{"formula": "Ti3Mn2Hg", "sg": "P4/mmm, #123", "xc": "r²SCAN", "average volume per atom [A^3/atom]": 16.1}